Computed values

At the r²SCAN level, lanthanum manganese cobalt silicide (La2MnCoSi6) (space group Amm2, no. 38) (under biaxial strain of -0.75% in the (001) plane) shows a longest Si bond length in the first coordination shell of 2.300 Å and a strain along the (001) plane normal of 0.524 %.